First-principles data

Within r2SCAN meta-GGA, CdZnO2 in Pmn21 is found to have a shear elastic modulus of 26 GPa and a tensile modulus of 73 GPa.
Within r2SCAN+D4, with independent particles, W2MoB3 in Cmcm is found to have an imaginary refractive index k of the film at 248 nm of 2.25 and a n (film, λ = 248 nm) of 3.03.